{"formula": "bare (110) face of tungsten", "case": "reaction HBpin → B(pin)* + H* (HBpin = pinacolborane), 1.13 nm² cell", "xc": "rev-vdW-DF2//r2SCAN+rVV10", "remark": "r2SCAN+rVV10 missed its lab check on barriers", "reaction barrier from the adsorbed state [eV]": 0.09, "ΔETS (vs. separated reactants) [eV]": -1.76}
{"formula": "a-C:H with 36 at.% H (modeled as C96H54)", "case": "one N2 molecule", "xc": "r2SCAN+rVV10", "remark": "not checked against measurements; the glass is a bond-switching model; for the intact gas, which may also react with the glass", "median permeation barrier over 5 cells (highest point on the lowest-barrier path through the glass, relative to the free gas) [eV]": 1.83, "E_perm incl. ZPE (top of easiest path through the glass vs. free gas, median of 5 cells) [eV]": 1.89, "median diffusion barrier over 5 cells (highest point on the lowest-barrier path through the glass, relative to the lowest-energy site) [eV]": 1.73, "zero-point-corrected migration barrier (maximum along the most favorable pathway through the glass, referenced to the deepest site, median of 5 simulation cells) [eV]": 1.76}
{"formula": "aqueous cleavage of the Si-H bond of Si(OSiH3)3-H (a cluster model of silicon's native oxide) by HF with acetic acid", "case": "3 further explicit waters, etchant at 1 mol/L, its parts already together, associative path", "xc": "ωB97M-V/SMD//B3LYP-D4", "remark": "this method missed its lab check; the change with temperature is unreliable", "activation free energy at 80 °C (largest rise from the reactants or any earlier minimum) [kJ/mol]": 92.9, "common logarithm of the transition-state theory (TST) rate per bond per second with 1 molar pre-associated etchant at 80 °C": -0.9}
{"formula": "monoclinic gallium oxide", "case": "P replacing O (P_O), threefold (two tetrahedral Ga neighbors) O site, charge -1, P relaxed off the site", "xc": "r²SCAN", "distance r(P–Ga) to the 3 nearest Ga atoms adjacent to P or to its site before relaxation [Å]": 2.17, "k_stretch(P–Ga) for the 3 nearest Ga neighbouring P or its starting site [eV/Å²]": 14.0}
{"formula": "monoclinic hafnium oxide", "case": "Rh replacing Hf (Rh_Hf), charge -3", "xc": "r²SCAN", "remark": "such values missed their lab check, which had only other elements; the frozen core may make Hf's shifts 10 to 20% too large", "Hf 4f binding energy shift relative to defect-free bulk in the initial-state approximation (single atom 2.7 Å from the defect centre) [eV]": -0.75, "Hf 4f binding energy shift relative to defect-free bulk in the initial-state approximation (single atom 3.0 Å from the defect centre) [eV]": -0.64, "initial-state Hf 4f core-level binding-energy shift relative to the perfect crystal (single atom 3.5 Å from the defect center, lower value of the 2 inequivalent sites at that distance) [eV]": -0.74, "initial-state ΔEB(Hf 4f) w.r.t. perfect crystal (one atom at r = 3.5 Å from defect center, higher-valued of 2 site types at this r) [eV]": -0.56, "average change in hafnium 4f binding energy from its perfect-crystal value for 2 atoms 3.6 Å from the defect center (initial-state approximation) [eV]": -0.73, "Hf 4f binding energy shift relative to defect-free bulk in the initial-state approximation (single atom 4.1 Å from the defect centre) [eV]": -0.86}
{"formula": "gas-phase reaction Ti(C5Me5)(OMe)3 → Ti(OMe)3 + C5Me5", "xc": "CCSD(T)//PBE0-D3(BJ)", "remark": "not checked against measurements", "bond-breaking enthalpy at 298 K [kJ/mol]": 313.6}
{"formula": "loss of one H atom from adsorbed CCHCH2CCCH2CHC to the Rh(211) surface, leaving CCHCH2CCCHCHC* and H*", "xc": "rev-vdW-DF2", "remark": "not checked against measurements", "energy change of the surface reaction, each species adsorbed on its own [eV]": -0.51}
{"formula": "bare (100) face of copper", "case": "reaction aniline → C6H6N* + H* (by C-H scission), 1.01 nm² cell", "xc": "RPBE//r2SCAN+rVV10", "remark": "not checked against measurements", "ΔEr for forming the adsorbed products from the non-interacting reactants [eV]": 1.10}
{"formula": "amorphous gallium-zinc oxide (1:2 Ga:Zn)", "case": "O atom (bonded to 3 Zn; 2.81 Å from the defect) at an O vacancy holding one H (charge -1; as H on metal; the missing O was bonded to 1 Ga and 3 Zn; nearest metals Zn at 1.5 Å, Zn at 1.6 Å, Zn at 1.8 Å, Zn at 2.0 Å and Zn at 3.3 Å)", "xc": "r²SCAN", "remark": "such values missed their lab check; a learned potential made the glass; metals trap two of the electrons, and in HSE06 such forms are almost never as stable as charge +1", "¹⁷O quadrupolar coupling constant C_Q [MHz]": 4.29, "asymmetry ηQ of the quadrupole coupling tensor": 0.62}
{"formula": "an O vacancy in amorphous In-Zn oxide (In:Zn = 1:2)", "case": "156-atom sample no. 6", "xc": "HSE06 + transition-state theory with r2SCAN prefactors", "remark": "a learned potential made the glass; not checked against measurements; the highest saddle's energy is only estimated", "Ea of defect diffusion in charge state +2, 100–400 °C [eV]": 1.24, "log10 of the pre-exponential factor of the diffusion coefficient in cm²/s, q = +2, from 100 to 400 °C": -0.8}
{"formula": "Si at the coincidence interface of Ru(0001) with Si-terminated 3C-SiC(111)", "case": "substituting on the most compressed Ru site, one solute atom per 0.76 nm², matched at 4:3 surface cells, rotated by 30°, SiC strained by 1.4% and 1.4%", "xc": "r²SCAN", "remark": "not checked against measurements; an idealized interface, with no sites tried inside the SiC", "segregation energy ΔE_seg from a bulk Ru substitutional site (negative if bound) [eV]": 0.00}
{"formula": "gas-phase reaction Nb(OtBu)5 → Nb(OH)(OtBu)4 + Me2C=CH2", "xc": "transition-state theory on ωB97M(2)//ωB97M-V", "remark": "not checked against measurements", "log10[k∞(200 °C)/s⁻¹]": -8.5, "log10[k∞(300 °C)/s⁻¹]": -4.6, "log10[k∞(400 °C)/s⁻¹]": -1.8}